ωB97M-V//ωB97X-D3(BJ) run on Cl atom loss on electron ionization of gaseous Zr(SiCl3)Cl3 leaving a rearranged Zr(SiCl3)Cl2⁺ cation and 2 free electrons (remark: not checked against measurements) finished: thermochemical threshold at 0 K = 11.43 eV
PBE0-D3(BJ)//ωB97X-D3(BJ) run on the gas-phase ion-pair formation e⁻ + Mo(CO)3(PF3) → Mo(CO)2(PF3)⁻ + CO⁺ + e⁻ (remark: not checked against measurements) finished: thermochemical threshold at 0 K = 14.25 eV